Relaxed structures from a DFT study of SiCl4 adsorbed on Ni/Si-terminated NiSi(111) precovered with 1.9 dmap per nm²

They can include metastable forms and reference structures, such as a clean host or a free molecule. Learned potentials proposed many of the starting structures, and made any amorphous part.

A slab (C15Cl4H36N3Ni56O3Si65), relaxed in rev-vdW-DF2 with the first 68 atoms held:
182
Lattice="12.7812 0 0 -2.3901 12.0786 0 0 0 30" pbc="T T F"
Si 12.391 1.375 6
Si 5.402 4.395 6
Si 11.195 7.415 6
Si 4.207 10.434 6
Ni 7.761 0.351 6.214
Ni 0.773 3.371 6.214
Ni 6.566 6.391 6.214
Ni -0.422 9.41 6.214
Si 2.795 2.331 6.349
Si 8.588 5.351 6.349
Si 1.6 8.37 6.349
Si 7.393 11.39 6.349
Si 8.068 2.721 6.425
Si 1.08 5.741 6.425
Si 6.873 8.76 6.425
Si -0.115 11.78 6.425
Ni 10.09 1.681 6.56
Ni 3.102 4.701 6.56
Ni 8.895 7.721 6.56
Ni 1.907 10.74 6.56
Si 5.46 0.657 6.774
Si 11.253 3.677 6.774
Si 4.265 6.697 6.774
Si 10.058 9.716 6.774
Ni 4.741 2.824 7.511
Ni 10.534 5.844 7.511
Ni 3.546 8.863 7.511
Ni 9.339 11.883 7.511
Ni 1.213 1.257 7.78
Ni 7.007 4.277 7.78
Ni 0.018 7.296 7.78
Ni 5.811 10.316 7.78
Si 7.483 0.404 8.517
Si 0.494 3.424 8.517
Si 6.288 6.443 8.517
Si -0.701 9.463 8.517
Ni 8.646 2.4 8.731
Ni 1.658 5.42 8.731
Ni 7.451 8.439 8.731
Ni 0.463 11.459 8.731
Si 10.668 1.36 8.866
Si 3.16 1.75 8.942
Si 3.68 4.379 8.866
Si 8.953 4.77 8.942
Si 9.473 7.399 8.866
Si 1.965 7.789 8.942
Si 2.485 10.419 8.866
Si 7.758 10.809 8.942
Ni 5.182 0.71 9.077
Ni 10.975 3.73 9.077
Ni 3.987 6.749 9.077
Ni 9.78 9.769 9.077
Si 6.345 2.706 9.291
Si -0.643 5.725 9.291
Si 5.15 8.745 9.291
Si -1.838 11.765 9.291
Ni -0.167 1.853 10.028
Ni 5.627 4.873 10.028
Ni -1.362 7.892 10.028
Ni 4.432 10.912 10.028
Ni 9.087 0.286 10.296
Ni 2.099 3.305 10.296
Ni 7.892 6.325 10.296
Ni 0.903 9.345 10.296
Si 8.368 2.453 11.033
Si 1.38 5.472 11.033
Si 7.173 8.492 11.033
Si 0.185 11.512 11.033
Ni 3.731 1.45 11.24
Ni 8.337 10.477 11.198
Ni 9.523 4.467 11.256
Ni 2.539 7.492 11.256
Si 5.752 0.392 11.412
Si 11.536 3.383 11.429
Si 4.573 6.419 11.418
Si 9.834 6.835 11.448
Si 10.365 9.434 11.426
Si 2.84 9.868 11.427
Si 11.015 0.777 11.486
Si 4.034 3.819 11.479
Ni -0.939 5.741 11.549
Ni -2.133 11.788 11.544
Ni 6.045 2.747 11.557
Ni 4.87 8.791 11.572
Si 1.443 1.712 11.746
Si 7.232 4.737 11.764
Si 0.241 7.756 11.759
Si 6.053 10.793 11.78
Ni 6.531 6.951 12.589
Ni 7.625 0.894 12.697
Ni 0.625 3.944 12.726
Ni -0.561 9.997 12.763
Ni 9.934 2.313 12.884
Ni 2.953 5.373 12.866
Ni 8.769 8.368 12.872
Ni 1.784 11.419 12.851
Si 3.399 1.393 13.612
Si 9.197 4.367 13.63
Si 2.181 7.421 13.625
Ni 3.351 9.479 13.611
Si 8.017 10.432 13.565
Ni 11.529 0.435 13.703
Ni 4.557 3.488 13.718
Ni 10.369 6.465 13.659
Si -0.35 5.619 13.844
Ni 1.067 1.74 13.921
Si 6.619 2.549 13.863
Ni -0.109 7.796 13.949
Si 5.286 8.409 13.928
Si -1.593 11.652 13.853
Ni 6.863 4.748 13.959
Si 4.916 5.898 13.969
Ni 5.676 10.652 13.959
Si 11.794 2.727 14.127
Si 10.64 8.778 14.089
Si 3.674 11.746 14.132
Si 1.216 9.672 14.247
Si 9.316 0.488 14.316
Si 2.346 3.606 14.252
Si 8.196 6.587 14.254
O 5.649 0.144 15.716
O 10.44 9.341 15.698
O 11.594 3.207 15.758
H 8.382 9.255 15.809
H 2.448 6.037 16.148
H 3.303 9.418 16.229
H 0.828 12.036 16.19
H 0.424 2.021 16.278
N 2.194 3.945 16.345
N 1.275 9.979 16.34
H 0.351 4.969 16.424
H 3.957 5.11 16.364
N 8.167 6.768 16.394
H -0.589 10.959 16.413
H 6.065 6.617 16.482
H 6.683 8.289 16.517
C 9.268 9.085 16.458
H 3.919 2.746 16.609
H 7.569 4.739 16.556
H 9.337 4.999 16.558
H 10.213 7.148 16.607
H -0.333 8.609 16.555
C -0.156 2.881 16.685
C 2.911 5.199 16.686
H 1.303 7.895 16.736
C 0.449 11.152 16.716
H 2.371 1.882 16.802
H 5.349 10.713 16.758
C 0.797 4.075 16.891
C 8.375 5.391 16.921
C 6.858 7.267 16.879
C 9.271 7.618 16.93
C 2.687 10.086 16.856
C 3.32 11.48 16.923
C 2.898 2.819 17.013
C 0.676 8.767 16.96
H 9.238 11.104 17.201
C 4.751 11.336 17.443
H 7.619 0.247 17.488
C 9.224 10.082 17.607
H 5.141 0.006 17.657
H 11.281 1.608 17.787
H 2.862 5.366 17.777
H 0.487 11.304 17.811
H 2.685 9.693 17.89
C 11.961 2.449 17.986
H 0.918 4.277 17.972
H 8.371 5.426 18.026
H 6.844 7.251 17.985
H 9.21 7.564 18.034
H 2.925 3.002 18.102
H 0.625 8.923 18.051
H 8.306 9.953 18.202
H 10.094 9.949 18.272
H 11.37 3.276 18.412
H 4.761 10.888 18.45
H -0.07 2.135 18.729
Cl -0.979 6.337 19.201
Cl 2.083 7.123 20.243
Si 0.093 7.21 20.696
Cl -0.472 9.161 20.884
Cl -0.243 6.227 22.448

A slab (C15Cl4H36N3Ni56O3Si65), relaxed in rev-vdW-DF2 with the first 68 atoms held:
182
Lattice="12.7812 0 0 -2.3901 12.0786 0 0 0 30" pbc="T T F"
Si 12.391 1.375 6
Si 5.402 4.395 6
Si 11.195 7.415 6
Si 4.207 10.434 6
Ni 7.761 0.351 6.214
Ni 0.773 3.371 6.214
Ni 6.566 6.391 6.214
Ni -0.422 9.41 6.214
Si 2.795 2.331 6.349
Si 8.588 5.351 6.349
Si 1.6 8.37 6.349
Si 7.393 11.39 6.349
Si 8.068 2.721 6.425
Si 1.08 5.741 6.425
Si 6.873 8.76 6.425
Si -0.115 11.78 6.425
Ni 10.09 1.681 6.56
Ni 3.102 4.701 6.56
Ni 8.895 7.721 6.56
Ni 1.907 10.74 6.56
Si 5.46 0.657 6.774
Si 11.253 3.677 6.774
Si 4.265 6.697 6.774
Si 10.058 9.716 6.774
Ni 4.741 2.824 7.511
Ni 10.534 5.844 7.511
Ni 3.546 8.863 7.511
Ni 9.339 11.883 7.511
Ni 1.213 1.257 7.78
Ni 7.007 4.277 7.78
Ni 0.018 7.296 7.78
Ni 5.811 10.316 7.78
Si 7.483 0.404 8.517
Si 0.494 3.424 8.517
Si 6.288 6.443 8.517
Si -0.701 9.463 8.517
Ni 8.646 2.4 8.731
Ni 1.658 5.42 8.731
Ni 7.451 8.439 8.731
Ni 0.463 11.459 8.731
Si 10.668 1.36 8.866
Si 3.16 1.75 8.942
Si 3.68 4.379 8.866
Si 8.953 4.77 8.942
Si 9.473 7.399 8.866
Si 1.965 7.789 8.942
Si 2.485 10.419 8.866
Si 7.758 10.809 8.942
Ni 5.182 0.71 9.077
Ni 10.975 3.73 9.077
Ni 3.987 6.749 9.077
Ni 9.78 9.769 9.077
Si 6.345 2.706 9.291
Si -0.643 5.725 9.291
Si 5.15 8.745 9.291
Si -1.838 11.765 9.291
Ni -0.167 1.853 10.028
Ni 5.627 4.873 10.028
Ni -1.362 7.892 10.028
Ni 4.432 10.912 10.028
Ni 9.087 0.286 10.296
Ni 2.099 3.305 10.296
Ni 7.892 6.325 10.296
Ni 0.903 9.345 10.296
Si 8.368 2.453 11.033
Si 1.38 5.472 11.033
Si 7.173 8.492 11.033
Si 0.185 11.512 11.033
Ni 3.73 1.45 11.245
Ni 8.338 10.477 11.193
Ni 9.521 4.467 11.252
Ni 2.54 7.492 11.26
Si 5.751 0.392 11.414
Si 11.533 3.381 11.429
Si 4.573 6.417 11.423
Si 9.833 6.835 11.444
Si 10.367 9.436 11.423
Si 2.839 9.87 11.425
Si 11.015 0.775 11.488
Si 4.033 3.818 11.486
Ni -0.942 5.74 11.543
Ni -2.133 11.79 11.545
Ni 6.043 2.746 11.56
Ni 4.871 8.79 11.571
Si 1.443 1.713 11.75
Si 7.231 4.738 11.769
Si 0.241 7.755 11.758
Si 6.054 10.792 11.774
Ni 6.532 6.949 12.589
Ni 7.625 0.892 12.699
Ni 0.625 3.944 12.718
Ni -0.56 10.001 12.759
Ni 9.932 2.313 12.879
Ni 2.951 5.37 12.872
Ni 8.77 8.371 12.865
Ni 1.786 11.42 12.86
Si 3.398 1.394 13.621
Si 9.195 4.37 13.626
Si 2.174 7.415 13.628
Ni 3.348 9.467 13.602
Si 8.02 10.438 13.557
Ni 11.532 0.438 13.707
Ni 4.549 3.489 13.732
Ni 10.375 6.47 13.652
Si -0.343 5.625 13.829
Ni 1.061 1.744 13.927
Si 6.615 2.551 13.861
Ni -0.114 7.8 13.947
Si 5.286 8.401 13.928
Ni 5.682 10.642 13.949
Si -1.584 11.659 13.854
Ni 6.869 4.755 13.968
Si 4.917 5.896 13.978
Si 11.792 2.73 14.122
Si 10.639 8.787 14.078
Si 3.681 11.728 14.134
Si 1.212 9.668 14.25
Si 9.316 0.49 14.32
Si 2.331 3.608 14.263
Si 8.207 6.598 14.258
O 5.7 0.061 15.745
O 11.549 3.266 15.727
O 10.436 9.393 15.671
H 8.378 9.28 15.794
H 2.49 6.026 16.173
H 3.273 9.302 16.201
H 0.941 12.036 16.231
H 0.3 2.056 16.398
N 2.137 3.947 16.359
H 0.322 5.029 16.398
H 3.953 5.029 16.401
N 8.225 6.798 16.396
C 9.271 9.137 16.442
N 1.278 9.955 16.353
H -0.532 11.031 16.435
H 7.707 4.755 16.532
H 9.463 5.076 16.544
H 6.129 6.57 16.498
H 6.689 8.263 16.533
H 3.801 2.678 16.637
H 10.258 7.226 16.633
H -0.394 8.671 16.577
C -0.253 2.966 16.715
C 2.908 5.165 16.713
H 1.202 7.866 16.707
H 5.368 10.471 16.662
C 0.514 11.166 16.743
H 2.221 1.873 16.8
C 2.699 9.989 16.846
C 0.74 4.134 16.889
C 8.486 5.428 16.909
C 6.901 7.247 16.892
C 9.301 7.68 16.936
C 3.396 11.352 16.924
C 2.781 2.787 17.029
C 0.628 8.765 16.966
H 9.211 11.171 17.142
Cl 6.442 2.588 17.444
C 4.837 11.116 17.381
H 5.381 12.07 17.425
C 9.215 10.157 17.57
H 2.886 11.954 17.7
H 11.059 1.863 17.843
H 2.861 5.33 17.804
H 0.559 11.302 17.84
H 2.697 9.583 17.875
C 11.788 2.668 18.014
H 0.86 4.359 17.966
H 8.478 5.448 18.014
H 6.894 7.227 17.997
H 9.226 7.636 18.04
H 2.803 2.958 18.12
H 0.608 8.893 18.063
H 8.3 10.026 18.17
H 10.088 10.054 18.235
H 11.24 3.561 18.358
H 4.855 10.646 18.378
H -0.295 2.358 18.807
Si 6.359 2.935 19.436
Cl 5.527 4.775 19.789
Cl 8.233 2.894 20.246
Cl 5.196 1.519 20.352

A slab (C15Cl4H36N3Ni56O3Si65), relaxed in rev-vdW-DF2 with the first 68 atoms held:
182
Lattice="12.7812 0 0 -2.3901 12.0786 0 0 0 30" pbc="T T F"
Si 12.391 1.375 6
Si 5.402 4.395 6
Si 11.195 7.415 6
Si 4.207 10.434 6
Ni 7.761 0.351 6.214
Ni 0.773 3.371 6.214
Ni 6.566 6.391 6.214
Ni -0.422 9.41 6.214
Si 2.795 2.331 6.349
Si 8.588 5.351 6.349
Si 1.6 8.37 6.349
Si 7.393 11.39 6.349
Si 8.068 2.721 6.425
Si 1.08 5.741 6.425
Si 6.873 8.76 6.425
Si -0.115 11.78 6.425
Ni 10.09 1.681 6.56
Ni 3.102 4.701 6.56
Ni 8.895 7.721 6.56
Ni 1.907 10.74 6.56
Si 5.46 0.657 6.774
Si 11.253 3.677 6.774
Si 4.265 6.697 6.774
Si 10.058 9.716 6.774
Ni 4.741 2.824 7.511
Ni 10.534 5.844 7.511
Ni 3.546 8.863 7.511
Ni 9.339 11.883 7.511
Ni 1.213 1.257 7.78
Ni 7.007 4.277 7.78
Ni 0.018 7.296 7.78
Ni 5.811 10.316 7.78
Si 7.483 0.404 8.517
Si 0.494 3.424 8.517
Si 6.288 6.443 8.517
Si -0.701 9.463 8.517
Ni 8.646 2.4 8.731
Ni 1.658 5.42 8.731
Ni 7.451 8.439 8.731
Ni 0.463 11.459 8.731
Si 10.668 1.36 8.866
Si 3.16 1.75 8.942
Si 3.68 4.379 8.866
Si 8.953 4.77 8.942
Si 9.473 7.399 8.866
Si 1.965 7.789 8.942
Si 2.485 10.419 8.866
Si 7.758 10.809 8.942
Ni 5.182 0.71 9.077
Ni 10.975 3.73 9.077
Ni 3.987 6.749 9.077
Ni 9.78 9.769 9.077
Si 6.345 2.706 9.291
Si -0.643 5.725 9.291
Si 5.15 8.745 9.291
Si -1.838 11.765 9.291
Ni -0.167 1.853 10.028
Ni 5.627 4.873 10.028
Ni -1.362 7.892 10.028
Ni 4.432 10.912 10.028
Ni 9.087 0.286 10.296
Ni 2.099 3.305 10.296
Ni 7.892 6.325 10.296
Ni 0.903 9.345 10.296
Si 8.368 2.453 11.033
Si 1.38 5.472 11.033
Si 7.173 8.492 11.033
Si 0.185 11.512 11.033
Ni 3.731 1.45 11.24
Ni 8.337 10.477 11.198
Ni 9.522 4.467 11.254
Ni 2.54 7.491 11.256
Si 5.752 0.392 11.412
Si 11.535 3.382 11.429
Si 4.574 6.419 11.42
Si 9.834 6.835 11.446
Si 10.365 9.434 11.426
Si 2.841 9.867 11.428
Si 11.015 0.776 11.486
Si 4.034 3.819 11.481
Ni -0.94 5.74 11.545
Ni -2.133 11.788 11.544
Ni 6.044 2.747 11.557
Ni 4.871 8.791 11.575
Si 1.443 1.712 11.746
Si 7.231 4.738 11.764
Si 0.242 7.755 11.758
Si 6.053 10.793 11.781
Ni 6.53 6.951 12.592
Ni 7.625 0.895 12.697
Ni 0.626 3.944 12.722
Ni -0.561 9.998 12.763
Ni 9.934 2.312 12.882
Ni 2.953 5.373 12.868
Ni 8.77 8.368 12.873
Ni 1.784 11.419 12.851
Si 3.397 1.393 13.612
Si 9.197 4.365 13.626
Si 2.183 7.423 13.626
Ni 3.352 9.481 13.614
Si 8.018 10.432 13.566
Ni 11.529 0.435 13.704
Ni 4.555 3.488 13.721
Ni 10.373 6.465 13.654
Si -0.344 5.622 13.836
Ni 1.065 1.74 13.921
Si 6.618 2.55 13.862
Ni -0.107 7.798 13.948
Si 5.287 8.409 13.936
Si -1.593 11.653 13.853
Ni 6.863 4.749 13.959
Si 4.915 5.899 13.972
Ni 5.676 10.652 13.961
Si 11.794 2.728 14.124
Si 10.642 8.779 14.087
Si 3.675 11.749 14.13
Si 1.215 9.674 14.249
Si 9.316 0.489 14.317
Si 2.342 3.605 14.254
Si 8.202 6.582 14.254
O 5.648 0.158 15.71
O 11.579 3.228 15.746
O 10.443 9.34 15.697
H 8.388 9.216 15.806
H 2.463 6.037 16.154
H 3.303 9.435 16.229
H 0.804 12.033 16.185
H 0.382 2.033 16.325
N 2.179 3.947 16.343
N 1.27 9.981 16.34
H 0.345 4.992 16.402
H 3.959 5.087 16.368
N 8.2 6.741 16.398
H -0.603 10.944 16.415
H 7.615 4.708 16.549
H 9.381 4.978 16.54
H 6.101 6.573 16.508
H 6.704 8.25 16.543
H -0.316 8.586 16.548
C 9.276 9.064 16.457
H 3.888 2.731 16.621
H 10.246 7.135 16.59
C -0.188 2.915 16.695
C 2.913 5.189 16.689
H 1.33 7.9 16.746
C 0.434 11.147 16.715
H 2.33 1.881 16.799
H 5.338 10.729 16.785
C 0.781 4.1 16.883
C 8.42 5.362 16.913
C 6.893 7.228 16.899
C 9.304 7.596 16.927
C 2.682 10.102 16.853
C 3.307 11.499 16.92
C 2.864 2.813 17.017
C 0.685 8.762 16.963
H 9.201 11.084 17.195
H 7.6 0.272 17.495
C 4.733 11.361 17.456
H 5.118 0.026 17.646
C 9.209 10.063 17.603
H 11.198 1.72 17.821
H 2.866 5.351 17.78
H 0.476 11.303 17.809
H 2.682 9.715 17.886
C 11.903 2.543 18.002
H 0.9 4.316 17.961
H 8.425 5.388 18.017
H 6.895 7.208 18.004
H 9.258 7.537 18.032
H 2.884 2.993 18.106
H 0.621 8.915 18.055
H 8.293 9.915 18.197
H 10.081 9.951 18.269
H 11.336 3.404 18.394
H 4.732 10.922 18.468
H -0.145 2.23 18.762
Cl 4.228 7.584 19.331
Cl 1.159 6.587 20.169
Si 2.751 7.738 20.731
Cl 2.156 9.687 20.875
Cl 3.449 7.101 22.536

A slab (C15Cl4H36N3Ni56O3Si65), relaxed in rev-vdW-DF2 with the first 68 atoms held:
182
Lattice="12.7812 0 0 -2.3901 12.0786 0 0 0 30" pbc="T T F"
Si 12.391 1.375 6
Si 5.402 4.395 6
Si 11.195 7.415 6
Si 4.207 10.434 6
Ni 7.761 0.351 6.214
Ni 0.773 3.371 6.214
Ni 6.566 6.391 6.214
Ni -0.422 9.41 6.214
Si 2.795 2.331 6.349
Si 8.588 5.351 6.349
Si 1.6 8.37 6.349
Si 7.393 11.39 6.349
Si 8.068 2.721 6.425
Si 1.08 5.741 6.425
Si 6.873 8.76 6.425
Si -0.115 11.78 6.425
Ni 10.09 1.681 6.56
Ni 3.102 4.701 6.56
Ni 8.895 7.721 6.56
Ni 1.907 10.74 6.56
Si 5.46 0.657 6.774
Si 11.253 3.677 6.774
Si 4.265 6.697 6.774
Si 10.058 9.716 6.774
Ni 4.741 2.824 7.511
Ni 10.534 5.844 7.511
Ni 3.546 8.863 7.511
Ni 9.339 11.883 7.511
Ni 1.213 1.257 7.78
Ni 7.007 4.277 7.78
Ni 0.018 7.296 7.78
Ni 5.811 10.316 7.78
Si 7.483 0.404 8.517
Si 0.494 3.424 8.517
Si 6.288 6.443 8.517
Si -0.701 9.463 8.517
Ni 8.646 2.4 8.731
Ni 1.658 5.42 8.731
Ni 7.451 8.439 8.731
Ni 0.463 11.459 8.731
Si 10.668 1.36 8.866
Si 3.16 1.75 8.942
Si 3.68 4.379 8.866
Si 8.953 4.77 8.942
Si 9.473 7.399 8.866
Si 1.965 7.789 8.942
Si 2.485 10.419 8.866
Si 7.758 10.809 8.942
Ni 5.182 0.71 9.077
Ni 10.975 3.73 9.077
Ni 3.987 6.749 9.077
Ni 9.78 9.769 9.077
Si 6.345 2.706 9.291
Si -0.643 5.725 9.291
Si 5.15 8.745 9.291
Si -1.838 11.765 9.291
Ni -0.167 1.853 10.028
Ni 5.627 4.873 10.028
Ni -1.362 7.892 10.028
Ni 4.432 10.912 10.028
Ni 9.087 0.286 10.296
Ni 2.099 3.305 10.296
Ni 7.892 6.325 10.296
Ni 0.903 9.345 10.296
Si 8.368 2.453 11.033
Si 1.38 5.472 11.033
Si 7.173 8.492 11.033
Si 0.185 11.512 11.033
Ni 3.737 1.444 11.238
Ni 2.534 7.465 11.215
Ni 9.524 4.466 11.272
Ni 8.325 10.509 11.259
Si 5.77 0.374 11.428
Si 11.024 0.8 11.436
Si 11.543 3.394 11.433
Si 4.036 3.823 11.448
Si 4.577 6.424 11.421
Si 9.841 6.823 11.444
Si 10.333 9.42 11.421
Si 2.828 9.846 11.487
Ni -2.142 11.78 11.533
Ni 6.056 2.748 11.57
Ni -0.924 5.739 11.553
Ni 4.857 8.792 11.573
Si 1.448 1.706 11.755
Si 7.231 4.74 11.771
Si 0.241 7.771 11.792
Si 6.028 10.781 11.763
Ni 7.703 0.905 12.614
Ni 6.506 6.946 12.616
Ni 0.651 3.927 12.738
Ni -0.555 9.961 12.65
Ni 2.955 5.399 12.833
Ni 9.956 2.308 12.886
Ni 8.762 8.342 12.862
Ni 1.756 11.426 12.851
Ni 11.539 0.377 13.629
Si 3.432 1.427 13.604
Ni 4.542 3.514 13.645
Ni 10.369 6.415 13.643
Si 2.22 7.464 13.596
Si 7.974 10.375 13.618
Si 9.164 4.338 13.651
Ni 3.323 9.559 13.71
Si -0.309 5.616 13.849
Si -1.612 11.541 13.837
Ni 1.112 1.662 13.934
Si 6.461 2.397 13.919
Si 5.236 8.423 13.92
Ni 6.836 4.666 13.958
Si 4.889 5.875 14.022
Ni -0.12 7.798 13.996
Ni 5.638 10.694 13.952
Si 3.7 11.92 14.034
Si 11.868 2.685 14.056
Si 9.366 0.504 14.244
Si 8.181 6.555 14.237
Si 10.594 8.732 14.169
Si 2.363 3.67 14.273
Si 1.133 9.669 14.287
O 11.758 3.23 15.659
O 10.115 9.182 15.746
O 2.251 3.897 15.933
H 9.743 3.324 16.051
H 7.675 8.909 16.14
H 1.369 1.503 16.158
H 10.218 6.376 16.229
N 9.383 0.732 16.343
H 3.681 2.45 16.334
N 8.176 6.872 16.332
H 7.98 2.334 16.416
H 6.289 7.81 16.394
H 7.278 0.702 16.514
H 11.464 0.964 16.471
C 10.681 2.977 16.539
H 6.597 5.464 16.539
H 6.28 10.821 16.499
H 0.456 11.54 16.496
H 8.064 11.003 16.574
H 8.238 4.793 16.741
C 7.324 8.031 16.69
C 8.118 1.331 16.841
C 2.824 2.938 16.84
H -0.567 7.656 16.769
C 10.573 1.476 16.869
C 9.58 7.02 16.859
C 10.188 8.425 16.947
C 7.103 11.432 16.894
C 7.595 5.654 16.961
C 1.745 1.9 17.148
Cl 2.329 6.9 17.137
H 4.09 0.55 17.176
C 0.802 12.047 17.429
C -1.16 8.282 17.455
H -0.683 9.271 17.501
H 0.891 2.423 17.61
H 11.172 4.823 17.552
Cl 3.817 9.84 17.604
H -1.876 11.595 17.603
H 9.612 9.013 17.688
C 10.933 3.784 17.81
H 4.116 4.373 17.813
H 7.358 8.206 17.78
H 8.142 1.382 17.944
H 9.583 6.618 17.888
N 2.166 0.819 18.02
H 10.554 1.337 17.966
H 7.056 11.478 17.997
C 3.331 3.65 18.08
H 7.528 5.807 18.052
H 1.092 11.272 18.153
H 11.79 3.37 18.364
C 1.026 0.025 18.454
H 10.052 3.764 18.472
H -1.137 7.831 18.46
Si 3.137 8.145 18.503
H 2.511 4.192 18.577
H 3.738 2.913 18.788
H 0.295 0.671 18.964
H -1.029 11.33 19.162
Cl 4.709 7.219 19.442
Cl 1.751 8.648 19.922
